Task: estimate the the study of adsorption in HSE06+D4 (starting from r2SCAN's structures) result for monoclinic Ca2O8Sn3(100) [C2/m, #12].
Answer: adsorption energy E_ads of H2O calculated using HSE06 with the D4 dispersion correction -1.04 eV

Q: What does the study of adsorption in HSE06+D4 (starting from r2SCAN's structures) give for spinel Cr2MnO4(100)?
A: The adsorption energy E_ads of H2O calculated using HSE06 with the D4 dispersion correction is -0.62 eV.